Calculated properties

Compound & Symmetry & System & Method & Remark & Result & measured \\
\hline
Ni3Sn4 & P-1 & - & r²SCAN & - & lattice constant a 4.056 Å; lattice constant b 5.203 Å; lattice constant c 6.419 Å; density 8.712 g/cm³; mean distance to the nearest neighbour 2.585 Å; mean distance from Ni to its 8 nearest neighbours 2.645 Å & Ni3Sn4 (C2/m): density 8.65 g/cm³ (298 K) \\
(11-20) Ti2Ta2Ru3Cu surface & R3m & film 6.6 angstroms in thickness & r²SCAN & - & calculated band gap 0.00 eV & - \\
ordered Sn0.25Ge0.3125Si0.4375 & Cm & P_Si (site 1 of 7), 1 of 14 replaced & r²SCAN & - & density of states within about 0.4 eV of the Fermi level 0.163 states/eV per atom & - \\
Ti2Nb3N5 & I4/mmm & - & PBEsol & - & bulk modulus 320 GPa & - \\
SrMg11Pt & C2/m & - & PBEsol & - & density of states within about 0.4 eV of the Fermi level 0.498 states/eV per atom & - \\
(110) Ir3CoSi2 surface & Pmc2_1 & film 10.4 angstroms in thickness & HSEsol & doubtful & work function 5.07 eV & - \\
Ga3Al3PAs5 & P1 & Si_As (site 2 of 5), 1 of 10 replaced & HSE06 & doubtful: it includes the strain energy of another functional's geometry & substitution energy 2.43 eV & - \\
L12 trinickel aluminide & - & Mg_Ni, 1 of 24 replaced & LDA & - & density of states within about 0.4 eV of the Fermi level 1.025 states/eV per atom; net spin moment of the cell 0.020 μB; largest spin moment on one atom 0.001 μB & - \\
H4Hg2N2BrCl & Pmm2 & - & LDA & doubtful & hole mass (harmonic mean over directions) 0.781 m_e & - \\
CaAuGa & - & slab cut parallel to the (100) plane, approximately 8 Å thick, indexed in the ordered unit cell, with Sr on the outermost Ca sites & PBEsol & - & work function 2.56 eV & - \\
AcZnAsO & P4/nmm & (101) surface, 11.3 Å film & HSE06 & - & calculated smallest direct gap 1.556 eV & - \\
Zr3S2Se4 & C2/m & - & rVV10 & without LO-TO splitting & top optical phonon 291 cm-1 & - \\
HfPd14Ag & P4/mmm & v_Pd (q = 0) (site 5 of 5), 32-atom simulation cell, with respect to the elemental phases & HSE06 & doubtful: it includes the strain energy of another functional's geometry & defect formation energy 1.38 eV & - \\
(100) CaScSe2 surface & P4/nmm & film 9.9 angstroms in thickness & HSE06 & doubtful: it includes the strain energy of another functional's geometry & surface energy 0.79 J/m2 & - \\
(101) W2Mo5 surface & I4/mmm & film 9.3 angstroms in thickness & EAM (force field) & - & surface energy 2.72 J/m2 & - \\
La4AuAg2Ga & R-3m & - & PET-OMat-S (machine-learned potential) & - & energy of formation -0.49 eV/atom & - \\